[optB88-vdW//rev-vdW-DF2] reaction Rh(CH2CHCHCH2)(Cp)* → Rh(CH2CHCCH2)(Cp)* + H* on Rh(211) (remark: this method puts whole depositions too far uphill): energy of reaction with all species adsorbed separately = -0.63 eV